Computed values

[TM] YZrCoNiAl [Pmm2], 1 + 1 superlattice: calculated band-gap energy = 0.00 eV
[WC] trigonal LaAgCdP2 [P3m1, #156] (remark: doubtful: it includes the strain energy of another functional's geometry): E_f = -0.70 eV atom⁻¹
[PET-OMAD-S (machine-learned potential)] orthorhombic Zr2TeSe [Pmc21, #26], periodic 1/1 multilayer: Debye temperature from elastic wave velocities = 295.5 K
[DFT-PBEsol] orthorhombic Na2ZnFeF6 [Amm2, #38], periodic 2/2 multilayer: mean separation ⟨d⟩ between iron and its 6 closest neighbors = 2.075 Å
[DFT (LDA)] tetragonal MnCoNi2 [P4/mmm, #123]: electronic density of states near the Fermi level (within about 0.4 eV) = 1.471 states/eV per atom, spin polarisation of the electronic states near the Fermi level = 27.55 %, max. atomic spin moment ms = 2.316 Bohr magnetons
[DFT-r2SCAN] A15 V3Ni: E_f = -0.16 eV atom⁻¹
[DFT-HSE06] monoclinic Ag4Si2TeSSe4 [Cm, #8], periodic 1/1 multilayer: calculated band-gap energy = 1.77 eV
[DFT-r2SCAN] cubic Sr2AuBi [Fm-3m, #225]: calculated band-gap energy = 0.66 eV
[MACE-MPA-0 (machine-learned potential)] triclinic Rh2SnSiS2 [P-1, #2], periodic 4/4 multilayer: E_f = -0.51 eV atom⁻¹
[SevenNet-0 (machine-learned potential)] Na2NbCl2Br4 [C2/m]: maximum zone-centre vibrational frequency of the computational cell = 295.9 cm-1
[DFT-PBEsol] rhombohedral CoPdMnNi [R3m, #160], periodic 1/1 multilayer (remark: doubtful): electronic density of states near the Fermi level (within about 0.4 eV) = 1.473 states/eV per atom, spin polarisation of the electronic states near the Fermi level = -19.53 %, maximum zone-centre vibrational frequency of the computational cell = 275.3 cm-1, max. atomic spin moment ms = 1.268 Bohr magnetons
[HISS] SrMgCoGa2 [P4/mmm] (remark: doubtful): max. atomic spin moment ms = 1.273 Bohr magnetons
[DFT-r2SCAN] cubic KFeO3 [Pm-3m, #221]: E_f = -1.31 eV atom⁻¹
[WC] YLu [P-3m1], 4 + 4 superlattice: electronic density of states near the Fermi level (within about 0.4 eV) = 1.640 states/eV per atom
[r2SCAN+SOC] tetragonal CaMnO2 [P4/mmm, #123], periodic 1/1 multilayer (remark: not the ground state): max. atomic spin moment ms = 4.550 Bohr magnetons, largest absolute orbital contribution to an atom's magnetic moment = 0.000 Bohr magnetons
[RPA@r2SCAN] HfVRuNi [P4mm]: E_f = -0.31 eV atom⁻¹